First-principles data

When the reaction Al(N(CH3)2)* → Al* + N(CH3)2* on Al-terminated γ-TiAl(110) is calculated with rev-vdW-DF2, the Al-N distance in the transition state (breaking bond) is 3.49 Å, the magnitude of the transition state's imaginary frequency (rigid slab) is 52 cm-1, the net Bader charge on the adsorbate in the transition state is -1.08 e and the zero-point correction to the forward barrier is -0.06 eV. We ran G0W0@r2SCAN + r2SCAN+rVV10 relaxation energies on a P substitutional on Mo in 3R-MoS2 (remark: not converged with the cell's size; not checked against measurements) and found that its transition level above valence band (0/-1) is 0.32 eV. We ran r2SCAN+rVV10 on the band of the O-H stretch of weakly hydrogen-bonded OH bonded to Si (the higher in wavenumber of 2 such; one mode per cell) at the reacting site after the step Hf-O-H* + HfCl4 → Hf-O-HfCl3* + HCl (earlier: HfCl4 binds at O-H and loses Cl as HCl, then H2O replaces the grafted group's Cl with OH, releasing HCl (three times)) on Q³ α-cristobalite SiO2(101) surface (4.9 SiOH nm⁻²) (in-plane cell area of 1.6 nm²) (remark: such values missed their lab check in r2SCAN+rVV10; the product may have lower forms) and found that its harmonic wavenumber is 3698 cm-1 and its harmonic wavenumber with D in place of H is 2693 cm-1. We ran r2SCAN+rVV10 on the band of the bend of GeH bonded to three Si (2 modes per cell) at the reacting site before the step BH3(g) + H* → BH2* + H2(g) (at a surface Ge atom next to Si) on H-passivated Si(001)-2×1 (in-plane cell area of 2.4 nm²) and found that its harmonic wavenumber (intensity-weighted mean) is 565 cm-1 and its harmonic wavenumber with D in place of H is 403 cm-1. We ran harmonic transition-state theory on rev-vdW-DF2 on BHCl* → BCl* + H* on Mo(321) (remark: this method missed its lab check on barriers) and found that its log10 of the forward rate constant in s⁻¹ (200 °C) is 10.3, its log10 of the forward rate constant in s⁻¹ (300 °C) is 10.7, its log10 of the forward rate constant in s⁻¹ (400 °C) is 11.1 and its log10 of the backward rate constant in s⁻¹ (300 °C, per site at unit coverages) is 5.2. We ran r2SCAN on HSE06 geometries on a Tc substitutional on Ga in Ga1 In1 O4 Zn1 [No. 10] (Ga and Zn ordered in rows, charge +2, spin 1, about Cs symmetry, nucleus: Ga with 4 O at 1.85 to 1.90 Å, 3.26 Å from the atom with the most spin) and found that its quadrupole coupling eQVzz/h of ⁶⁹Ga is 9.19 MHz and its net spin on the atom (in its Voronoi cell) is 0.007 electrons. We ran transition-state theory on HSE06-D3(BJ)//r2SCAN+rVV10 on the etch step (*N)2(*NH)Si(NH2) + SF4(g) → (*N)2(*NH)SiF + SF3(NH2)(g) (SF4 replacing NH2) on β-Si3N4(0001) terminated with 6.0 NH2/nm² and 6.0 NH/nm² (surface area of 1.50 nm² per cell) (remark: r2SCAN+rVV10 missed its lab check on barriers) and found that its log10 of the rate of crossing the barrier in s⁻¹ (from the gas at 1 Torr, per free site, 25 °C) is -15.8, its log10 of the rate of crossing the barrier in s⁻¹ (from the gas at 1 Torr, per free site, 250 °C) is -9.1, its log10 of the rate of crossing the barrier in s⁻¹ (from the gas at 1 Torr, per free site, 600 °C) is -5.4, its log10 of the rate constant of crossing the barrier in s⁻¹ (from the adsorbed state, 25 °C) is -12.1, its log10 of the rate constant of crossing the barrier in s⁻¹ (from the adsorbed state, 250 °C) is -2.0 and its log10 of the rate constant of crossing the barrier in s⁻¹ (from the adsorbed state, 600 °C) is 3.3. We ran r2SCAN+rVV10 on the added Rh atom (originally bonded to 3 Rh) carrying 1 HCOO on adatom on Rh(111) (surface area of 1.55 nm² per cell) (remark: its electronic state is in doubt; r2SCAN+rVV10's magnetism here may be an artefact) and found that its Bader charge of the Rh atom is 0.28 e, its total Bader charge of the ligands is -0.59 e, its outward displacement of the Rh atom is -0.12 Å, its length of the Rh atom's shortest bond to the surface is 2.42 Å and its number of the Rh atom's remaining bonds to the surface is 3. When the reaction CH4* → CH3* + H* on Ru(0001) precovered with 13.8 CH per nm² (1.02 nm² cell) is calculated with rev-vdW-DF2, the C-H distance in the transition state (breaking bond) is 1.55 Å, the magnitude of the transition state's imaginary frequency (rigid slab) is 930 cm-1, the net Bader charge on the adsorbate in the transition state is -0.11 e and the zero-point correction to the forward barrier is -0.11 eV. We ran r2SCAN+rVV10 on the reaction Hf(NMe2)4 → Hf(NMe2)3* + NMe2* (Hf(NMe2)4 = tetrakis(dimethylamido)hafnium) at a full inhibitor layer of diethyl sulfide (bound by Et2S → C4H9S* + ½ H2; 2.7 per nm²), less one molecule per cell, on bare Cu(111) (1.48 nm² cell) (remark: not checked against measurements; an unconfirmed saddle; the inhibitors move aside, over an unknown barrier) and found that its transition-state energy (relative to the separated reactants) is -0.32 eV and its activation barrier (from the adsorbed state) is 0.72 eV. When an isolated slab with 6 metal-atom layers built from bulk ferroelectric Pca21 HfO2 in the (100) orientation (polar axis ∥ c, double-sided H2O adsorption at 2 per 25 Å² per face) is calculated with one-shot HSE06 on r2SCAN+rVV10 orbitals and geometries (remark: not checked against measurements; sensitive to the arrangement of H), the change in ionisation energy from the bare film (from the bulk band edge, mean of both faces) is -1.81 eV. We ran r2SCAN meta-GGA on an α-In2Se3-type Ga2Se3 monolayer (+1% in-plane biaxial strain, relaxed starting from a polar phase, metal coordination number 4 in the lower sublayer and 6 in the upper) (remark: not checked against measurements; another form is lower than the polar one) and found that its lattice constant is 3.831 Å, its thickness between its outer atomic planes is 6.25 Å, its height of the middle anion above the metals' mean is 0.366 Å, its out-of-plane 2D polarization (positive upward) is -10.92 pC/m, its electrostatic potential step (vacuum above minus below) is -1.233 V and its mean in-plane 2D stress (positive if tensile) is 1.29 N/m.